formula  symmetry  functional  result
trigonal BaIrTeO₆  P312  r²SCAN and HSE06  11 component of the elastic stiffness tensor in Voigt notation 202 GPa; 12 component of the elastic stiffness tensor in Voigt notation 114 GPa; 13 component of the elastic stiffness tensor in Voigt notation 56.1 GPa; 33 component of the elastic stiffness tensor in Voigt notation 113 GPa; 44 component of the elastic stiffness tensor in Voigt notation 33.8 GPa; 15 component of the elastic stiffness tensor in Voigt notation -15.1 GPa
Zn2SnGeN4  I-4  DFT-r2SCAN  16 component of the elastic stiffness tensor in Voigt notation -1.2 GPa
monoclinic Hf₃O₃N₂  Cm  DFT-r2SCAN  44 component of the elastic stiffness tensor in Voigt notation 117 GPa; 55 component of the elastic stiffness tensor in Voigt notation 90.7 GPa; 66 component of the elastic stiffness tensor in Voigt notation 38.3 GPa; 15 component of the elastic stiffness tensor in Voigt notation 6.3 GPa; 25 component of the elastic stiffness tensor in Voigt notation 2.4 GPa; 35 component of the elastic stiffness tensor in Voigt notation 0.5 GPa
monoclinic SrTiGe₂O₇  C2  DFT-r2SCAN  46 component of the elastic stiffness tensor in Voigt notation 11.6 GPa
orthorhombic Mg₃Fe₂O₇  Cmc2₁  r²SCAN+U and HSE06  44 component of the elastic stiffness tensor in Voigt notation 63.7 GPa; 55 component of the elastic stiffness tensor in Voigt notation 70.5 GPa; 66 component of the elastic stiffness tensor in Voigt notation 80.5 GPa
monoclinic SeS₂  C2  r²SCAN+rVV10 and r²SCAN  46 component of the elastic stiffness tensor in Voigt notation 6.6 GPa
orthorhombic LaTaO₄  -  DFT-r2SCAN  11 component of the elastic stiffness tensor in Voigt notation 411 GPa; 12 component of the elastic stiffness tensor in Voigt notation 67.9 GPa; 13 component of the elastic stiffness tensor in Voigt notation 143 GPa; 22 component of the elastic stiffness tensor in Voigt notation 152 GPa; 23 component of the elastic stiffness tensor in Voigt notation 86.9 GPa; 33 component of the elastic stiffness tensor in Voigt notation 228 GPa
Ti2Pt2AlSb  I-42d  DFT-r2SCAN  11 component of the elastic stiffness tensor in Voigt notation 221 GPa; 12 component of the elastic stiffness tensor in Voigt notation 119 GPa; 13 component of the elastic stiffness tensor in Voigt notation 115 GPa; 33 component of the elastic stiffness tensor in Voigt notation 217 GPa; 44 component of the elastic stiffness tensor in Voigt notation 77.9 GPa; 66 component of the elastic stiffness tensor in Voigt notation 76.5 GPa
tetragonal BaGe₂P₂  P4₂mc  DFT-r2SCAN  11 component of the elastic stiffness tensor in Voigt notation 113 GPa; 12 component of the elastic stiffness tensor in Voigt notation 17.7 GPa; 13 component of the elastic stiffness tensor in Voigt notation 30.8 GPa; 33 component of the elastic stiffness tensor in Voigt notation 101 GPa; 44 component of the elastic stiffness tensor in Voigt notation 34.8 GPa; 66 component of the elastic stiffness tensor in Voigt notation 24.9 GPa
cubic MgZrIrIn  F4̄3m  DFT-r2SCAN  11 component of the elastic stiffness tensor in Voigt notation 171 GPa; 12 component of the elastic stiffness tensor in Voigt notation 125 GPa; 44 component of the elastic stiffness tensor in Voigt notation 96.4 GPa
monoclinic Al₃AsSe₃  Cm  r²SCAN+rVV10 and r²SCAN  11 component of the elastic stiffness tensor in Voigt notation 97.3 GPa; 12 component of the elastic stiffness tensor in Voigt notation 13.3 GPa; 13 component of the elastic stiffness tensor in Voigt notation 23.2 GPa; 22 component of the elastic stiffness tensor in Voigt notation 110 GPa; 23 component of the elastic stiffness tensor in Voigt notation 29.2 GPa; 33 component of the elastic stiffness tensor in Voigt notation 88.1 GPa
orthorhombic La₃Gd₅O₁₂  I2₁2₁2₁  r²SCAN and HSE06  11 component of the elastic stiffness tensor in Voigt notation 190 GPa; 12 component of the elastic stiffness tensor in Voigt notation 106 GPa; 13 component of the elastic stiffness tensor in Voigt notation 107 GPa; 22 component of the elastic stiffness tensor in Voigt notation 187 GPa; 23 component of the elastic stiffness tensor in Voigt notation 106 GPa; 33 component of the elastic stiffness tensor in Voigt notation 191 GPa
wurtzite GaAs  -  DFT-r2SCAN  11 component of the elastic stiffness tensor in Voigt notation 141 GPa; 12 component of the elastic stiffness tensor in Voigt notation 45.2 GPa; 13 component of the elastic stiffness tensor in Voigt notation 28.0 GPa; 33 component of the elastic stiffness tensor in Voigt notation 165 GPa; 44 component of the elastic stiffness tensor in Voigt notation 38.5 GPa
monoclinic Zn₂Si₂SbAs₃  C2  DFT-r2SCAN  46 component of the elastic stiffness tensor in Voigt notation 0.7 GPa
RhSi3P3  P21  DFT-r2SCAN  46 component of the elastic stiffness tensor in Voigt notation -2.2 GPa
VS3O9  Cc  r²SCAN+U and HSE06  46 component of the elastic stiffness tensor in Voigt notation -5.6 GPa
trigonal BaAlRuO₆  P312  r²SCAN and HSE06  11 component of the elastic stiffness tensor in Voigt notation 207 GPa; 12 component of the elastic stiffness tensor in Voigt notation 107 GPa; 13 component of the elastic stiffness tensor in Voigt notation 46.9 GPa; 33 component of the elastic stiffness tensor in Voigt notation 99.9 GPa; 44 component of the elastic stiffness tensor in Voigt notation 29.8 GPa; 15 component of the elastic stiffness tensor in Voigt notation -18.6 GPa
BaCu2V2O8  I-42d  r²SCAN and HSE06  11 component of the elastic stiffness tensor in Voigt notation 102 GPa; 12 component of the elastic stiffness tensor in Voigt notation 37.3 GPa; 13 component of the elastic stiffness tensor in Voigt notation 46.1 GPa; 33 component of the elastic stiffness tensor in Voigt notation 145 GPa; 44 component of the elastic stiffness tensor in Voigt notation 48.5 GPa; 66 component of the elastic stiffness tensor in Voigt notation 29.1 GPa
orthorhombic Ca₃Sn₂O₇  Cmc2₁  DFT-r2SCAN  44 component of the elastic stiffness tensor in Voigt notation 74.9 GPa; 55 component of the elastic stiffness tensor in Voigt notation 76.5 GPa; 66 component of the elastic stiffness tensor in Voigt notation 76.0 GPa
Ag2B2SeS3  C2  DFT-r2SCAN  11 component of the elastic stiffness tensor in Voigt notation 101 GPa; 12 component of the elastic stiffness tensor in Voigt notation 70.5 GPa; 13 component of the elastic stiffness tensor in Voigt notation 75.6 GPa; 22 component of the elastic stiffness tensor in Voigt notation 141 GPa; 23 component of the elastic stiffness tensor in Voigt notation 78.8 GPa; 33 component of the elastic stiffness tensor in Voigt notation 149 GPa
orthorhombic Ni₂(O₃)(SO₄)  Pmn2₁  r²SCAN+U and HSE06  11 component of the elastic stiffness tensor in Voigt notation 208 GPa; 12 component of the elastic stiffness tensor in Voigt notation 70.6 GPa; 13 component of the elastic stiffness tensor in Voigt notation 59.3 GPa; 22 component of the elastic stiffness tensor in Voigt notation 123 GPa; 23 component of the elastic stiffness tensor in Voigt notation 65.5 GPa; 33 component of the elastic stiffness tensor in Voigt notation 152 GPa
orthorhombic CsSmSiS₄  P2₁2₁2₁  r²SCAN+rVV10 and r²SCAN  44 component of the elastic stiffness tensor in Voigt notation 12.0 GPa; 55 component of the elastic stiffness tensor in Voigt notation 7.8 GPa; 66 component of the elastic stiffness tensor in Voigt notation 15.8 GPa
orthorhombic SrGeSe₂  Pmc2₁  r²SCAN+rVV10 and r²SCAN  44 component of the elastic stiffness tensor in Voigt notation 20.9 GPa; 55 component of the elastic stiffness tensor in Voigt notation 29.4 GPa; 66 component of the elastic stiffness tensor in Voigt notation 43.1 GPa
orthorhombic Y₃FeO₆  Cmc2₁  r²SCAN+U and HSE06  11 component of the elastic stiffness tensor in Voigt notation 262 GPa; 12 component of the elastic stiffness tensor in Voigt notation 80.8 GPa; 13 component of the elastic stiffness tensor in Voigt notation 90.6 GPa; 22 component of the elastic stiffness tensor in Voigt notation 246 GPa; 23 component of the elastic stiffness tensor in Voigt notation 89.1 GPa; 33 component of the elastic stiffness tensor in Voigt notation 316 GPa
15R-ZnS  R3m  DFT-r2SCAN  11 component of the elastic stiffness tensor in Voigt notation 129 GPa; 12 component of the elastic stiffness tensor in Voigt notation 59.1 GPa; 13 component of the elastic stiffness tensor in Voigt notation 45.2 GPa; 33 component of the elastic stiffness tensor in Voigt notation 151 GPa; 44 component of the elastic stiffness tensor in Voigt notation 29.8 GPa; 14 component of the elastic stiffness tensor in Voigt notation 2.5 GPa
tetragonal SrGeN₂  I4̄2d  DFT-r2SCAN  11 component of the elastic stiffness tensor in Voigt notation 278 GPa; 12 component of the elastic stiffness tensor in Voigt notation 74.1 GPa; 13 component of the elastic stiffness tensor in Voigt notation 87.2 GPa; 33 component of the elastic stiffness tensor in Voigt notation 121 GPa; 44 component of the elastic stiffness tensor in Voigt notation 78.8 GPa; 66 component of the elastic stiffness tensor in Voigt notation 39.2 GPa
tetragonal Ag₅AuF₈  I4̄  DFT-r2SCAN  11 component of the elastic stiffness tensor in Voigt notation 62.7 GPa; 12 component of the elastic stiffness tensor in Voigt notation 45.8 GPa; 13 component of the elastic stiffness tensor in Voigt notation 37.8 GPa; 33 component of the elastic stiffness tensor in Voigt notation 67.2 GPa; 44 component of the elastic stiffness tensor in Voigt notation 7.6 GPa; 66 component of the elastic stiffness tensor in Voigt notation 13.6 GPa
orthorhombic NaLi₂AsO₄  Pmn2₁  DFT-r2SCAN  44 component of the elastic stiffness tensor in Voigt notation 20.2 GPa; 55 component of the elastic stiffness tensor in Voigt notation 46.9 GPa; 66 component of the elastic stiffness tensor in Voigt notation 48.7 GPa